Sr₃RuFe₂O₉ [P3̄m1, no. 164], Ir on the Fe site, 1/6 substitution | r²SCAN+rVV10 | density of states N(E) averaged over approximately EF ± 0.4 eV 0.200 states/eV per atom | spin polarisation in the vicinity of the Fermi level 6.38 % | cell spin magnetic moment 32.36 μB | maximum atom-resolved spin moment 3.678 μB
La2ScIr4Ga3 [C222], Ag substituting for Ir (site 3 of 3), 1 in 12 | r²SCAN | density of states N(E) averaged over approximately EF ± 0.4 eV 0.531 states/eV per atom
TlAuSe [C2/m, no. 12] | HSE (remark: doubtful: the average over energy may be far from the value at the Fermi level itself, and can even change the other way) | density of states N(E) averaged over approximately EF ± 0.4 eV 0.056 states/eV per atom
Ta₃Cu₂ [I4/mmm, no. 139] | r²SCAN+SOC | density of states N(E) averaged over approximately EF ± 0.4 eV 0.536 states/eV per atom